First-principles data

crystal; space group; system; method; remark; result
hexagonal FeCo5(10-10) surface; P-62m, hexagonal; d_slab = 7.4 Å; PBEsol; -; E_vac − EF 4.47 eV
monoclinic Ca5Ag; C2/m, monoclinic; -; PET-MAD-S 1.6 (machine-learned potential); -; V/N 36.9 Å³/atom
hexagonal Ca5Pb3(10-11) surface; P6_3/mcm, hexagonal; d_slab = 10.4 Å; PBEsol; -; E_vac − EF 2.90 eV
orthorhombic lead dioxide; Pnma, orthorhombic; -; HISS; doubtful: the average over energy may be far from the value at the Fermi level itself, and can even change the other way; DOS within ~0.4 eV of EF 0.002 states/eV per atom
monoclinic Y7Ga3N2; P2/m, monoclinic; mercury on the gallium site (12-fold site), 1 out of 6; PBEsol; -; substitutional energy 0.07 eV
trigonal barium titanium selenide; P3m1, trigonal; arsenic on the selenium site (9-fold site), x_As = 16.7%; r²SCAN; doubtful; "total magnetization of the cell 0.280 Bohr magnetons; maximum atom-resolved spin moment 0.049 Bohr magnetons"
orthorhombic CsLa2CuSe4; Cmcm, orthorhombic; neutral lanthanum interstitial, supercell size: 32 atoms; vdW-DF2; -; "total magnetization of the cell 1.062 Bohr magnetons; maximum atom-resolved spin moment 0.271 Bohr magnetons"
SnGe8Si3; Cm; neutral Ge-on-Si antisite (next to 3 Ge and 1 Si), 24-atom cell; r²SCAN; -; "average outward displacement of the defect's nearest neighbors 0.034 Å; largest displacement magnitude among host-lattice atoms 0.043 Å"
tetragonal Ta2Pd9Ga; P4/mmm, tetragonal; neutral vacancy on the palladium sublattice (site 3 of 4), 24-atom supercell, referenced to the pure elements; PBEsol; -; defect formation energy 2.40 eV
orthorhombic NiSiSe; Pca2_1, orthorhombic; -; r²SCAN; -; calculated min. direct gap 0.621 eV
tetragonal zirconia; P4_2/nmc, tetragonal; barium on the zirconium site, 1 out of 16; PBEsol; -; substitutional energy 6.30 eV
La2PdAgGe2; P-6m2; -; PBEsol; -; minimum optical phonon frequency ω_min at the Γ point (imaginary modes negative) -36.55 cm-1
orthorhombic RbNa2AuO2(010) surface; Pnnm, orthorhombic; d_slab = 10.1 Å; r²SCAN; -; IP 2.56 eV
rhombohedral CeCo12B6; R-3m, rhombohedral; neutral vacancy on the cobalt sublattice (4-fold site), supercell size: 38 atoms; PBEsol; -; "DOS within ~0.4 eV of EF 1.050 states/eV per atom; spin polarization P close to the Fermi level -27.31 %; total magnetization of the cell 11.08 Bohr magnetons; maximum atom-resolved spin moment 0.884 Bohr magnetons"
hexagonal ZrCuSn; P6_3mc, hexagonal; -; r²SCAN+SOC; -; DOS within ~0.4 eV of EF 0.384 states/eV per atom
cubic AgIn3; Pm-3m, cubic; neutral vacancy on the indium sublattice (10-fold site), supercell size: 24 atoms; r²SCAN; doubtful; DOS within ~0.4 eV of EF 0.381 states/eV per atom